First-principles data

formula & space group & theory & ΔE (vs. Pca21 phase) [meV per atom] \\
\hline
monoclinic HfO2 & No. 14 & optB88-vdW & -12.62 \\